Computed values

Crystal, Space group, Method, Remark, E_f [eV per atom]
InGa2AlSb4, R3m, r2SCAN, -, -0.2
monoclinic Sc2CrS4, C2/m, PET-OMat-S (machine-learned potential), -, -1.5
CuMnSb, P4/nmm, PBEsol, -, 0.3
tetragonal Y2Pd2PBiO2, P4mm, PBEsol, -, -1.8
TaTiN, P31m, r2SCAN, -, -1.3
BeZnS2, Pmc21, PBEsol, -, -0.9
ScGaO3, R-3c, HSE06, -, -2.7
orthorhombic TiNb2Si6, C222, r2SCAN, -, -0.5
La2AuZnSi2, P-6m2, PBEsol, -, -0.8
trigonal ScInPbI6, P312, OFR2, -, -1.1
orthorhombic CdMg4SSe4, Imm2, r2SCAN, -, -1.4
orthorhombic MoNi, Pmma, RPA@r2SCAN, doubtful: it includes the strain energy of another functional's geometry, 0.0
tetragonal WPt2Ni, I4/mmm, HSE06, -, -0.3
HgCd2SSe2, P3m1, RPA@r2SCAN, -, -0.6
orthorhombic MgHg3O4, Cmmm, r2SCAN, -, -0.8
tetragonal Zr5Zn, P4/mmm, MS-PBEl, -, -0.1
tetragonal Fr2KH3, I4/mmm, LDA+SOC, -, -0.2
CdPt5As, P4/mmm, r2SCAN+D3(BJ)-ATM, -, -0.3
orthorhombic In2GaPAs2, Imm2, HSE06, doubtful: it includes the strain energy of another functional's geometry, -0.4
monoclinic Nb9FeRu2, C2/m, HSE06, -, -0.1
trigonal K2PbSnBi2, P3m1, optB86b-vdW, -, -0.3
RuRh2Pt, I-4m2, LDA, doubtful: it includes the strain energy of another functional's geometry, 0.0
NaLiSeO4, F-43m, HSE06, -, -1.3
cubic VNb6In, Pm-3, SevenNet-0 (machine-learned potential), -, 0.1